[DFT-PBEsol] ordered PdIn0.5Al0.5, (110)-cut slab, thickness ≈ 9 Å, Ga substituted for the outermost Al: work function Φ = 4.64 eV
[DFT-r2SCAN] ScTiIr in P31m: lattice parameter a = 6.554 Å, unit-cell edge length c = 4.376 Å
[MGGAC] ordered Cs0.5Na0.5C in No. 57: calculated largest energy gap near the Fermi level = 3.933 eV, calculated energy separation between the highest filled and lowest empty states = 3.933 eV
[r2SCAN+D3(BJ)-ATM] Ti3S in No. 63, P incorporated on the S sublattice, substituted fraction x = 1/6: energy of substitution = 0.16 eV
[DFT-PBEsol] V4Cr3 in No. 8: enthalpy of formation = -0.06 eV/atom
[DFT-r2SCAN] Rh3Cu in No. 187, neutral Rh vacancy (next to 12 Rh), simulation box of 36 atoms: average outward relaxation of the first-neighbor shell around the defect = -0.059 Å, largest host-atom relaxation distance = 0.074 Å
[DFT (LDA)] MoNi2Zn in No. 123, (110)-oriented surface, d_slab = 9.3 Å: calculated E_g = 0.00 eV
[SevenNet-0 (machine-learned potential)] NiSiP2 in No. 115, neutral Si-on-P antisite, 32-atom simulation cell, with respect to the elemental phases: E_form = 0.59 eV
[DFT-HSE06] Zr3Zn3N in No. 227, O incorporated on the N sublattice, substituted fraction x = 1/4 (remark: doubtful: the average over energy may be far from the value at the Fermi level itself, and can even change the other way): density of states N(E) averaged over approximately E_F ± 0.4 eV = 0.520 states/eV per atom
[rVV10] MgGa2Te4 in R-3m, sheet, 1 layer: energy of cleavage = 0.33 J/m^2
[rev-vdW-DF2] Hf6CuZn5 in No. 71, (001)-oriented surface, d_slab = 6.9 Å: work function Φ = 4.54 eV
[DFT-r2SCAN] RhPt3Pd3 in No. 148, neutral Pd-on-Pt antisite, simulation box of 28 atoms: density of states N(E) averaged over approximately E_F ± 0.4 eV = 1.562 states/eV per atom